Simulation summary

Formula; System; Theory; Remark; Stable charge with the Fermi level at the VBM of 4H-SiC [e]; Stable charge with the Fermi level at the CBM of 4H-SiC [e]
C at the Si site near the SiO2/polar 4H-SiC interfaces, model no. 3; depth 5.1 Å in a-SiO2 from interface 1 with the Si face (0001) of 4H-SiC, site with 4 O neighbours; HISS; "one site in one model; shallow levels aren't counted"; 0.00; -1